Formula; Method; Shortest Re–Re interatomic distance [Å]
hcp Re (22-43)[1-100] symmetric tilt boundary; DFT (r2SCAN); 2.46